Computed values

PbGe5Si2 [P3m1] was studied in PET-OMat-S (machine-learned potential), where its lowest ω_opt(Γ) (< 0 if imaginary) equals 30.72 1/cm.

Experimentally, unstrained Al2O3 (R-3c) has an electronic permittivity of 3.1 (single crystal, 300 K). Experimentally, unstrained Al2O3 (ruby, R-3c) has a refractive index of 1.77 (ruby). theta-aluminum(III) oxide (+2% biaxial strain in the (001) plane) was studied in DFT (PBEsol), where its lowest ω_opt(Γ) (< 0 if imaginary) equals 186.2 1/cm, its one-third of the trace of the high-frequency dielectric tensor equals 3.220 and its directionally averaged long-wavelength refractive index equals 1.794.

AgCuGa2Se4 [I-42m] was studied in PET-MAD-S 1.6+D3(BJ) (machine-learned potential), where its lowest ω_opt(Γ) (< 0 if imaginary) equals 48.66 1/cm.

Within HSE06+D3(BJ), ordered AlSeBr0.25Cl0.25I0.5 [P1] is found to have a lowest ω_opt(Γ) (< 0 if imaginary) of 41.02 1/cm.

Within hybrid DFT (HSE06), ordered PbCdS1.5Se0.5 [R-3m] (+2.4% shear strain between [1-100] and [0001]) is found to have a lowest ω_opt(Γ) (< 0 if imaginary) of 37.38 1/cm.

Within PET-OMat-S (machine-learned potential), CuIrGeS4 [Imma] is found to have a lowest ω_opt(Γ) (< 0 if imaginary) of 83.53 1/cm, an orientation-averaged phonon thermal conductivity at 300 K of 8.188 W/m-K and an average lattice thermal conductivity of the isotopically pure crystal at 300 K of 8.262 W/m-K.

In experiments on unstrained KNbO3 (orthorhombic, Amm2), the thermal conductivity is 4 W/(m K). Within DFT (PBEsol), rhombohedral perovskite potassium metaniobate (+1.5% uniaxial strain along [11-20]) is found to have a lowest ω_opt(Γ) (< 0 if imaginary) of 78.03 1/cm, an orientation-averaged phonon thermal conductivity at 300 K of 7.845 W/m-K, a phonon thermal conductivity perpendicular to the c-axis at 300 K of 7.888 W/m-K, a lattice contribution to the c-axis thermal conductivity at 300 K of 7.757 W/m-K and an average lattice thermal conductivity of the isotopically pure crystal at 300 K of 7.885 W/m-K.

ordered Rb2Te0.5Se0.5 [P4/mmm] was studied in PBEsol+D3(BJ)-ATM, where its lowest ω_opt(Γ) (< 0 if imaginary) equals 51.80 1/cm.

Within PET-MAD-S 1.6 (machine-learned potential), VRuPtPd [Pmmm] is found to have a lowest ω_opt(Γ) (< 0 if imaginary) of 83.89 1/cm.

LaAu5F8 [I-4m2] was studied in PET-MAD-S 1.6 (machine-learned potential), where its lowest ω_opt(Γ) (< 0 if imaginary) equals -30.45 1/cm.

Be3ZnSeTe3 [Pm] (-1% biaxial strain in the (100) plane) was studied in PET-OMAD-S (machine-learned potential), where its lowest ω_opt(Γ) (< 0 if imaginary) equals 53.06 1/cm.

NaAlTe2 [P-4m2] was studied in PET-MAD-S 1.6 (machine-learned potential), where its lowest ω_opt(Γ) (< 0 if imaginary) equals 56.60 1/cm.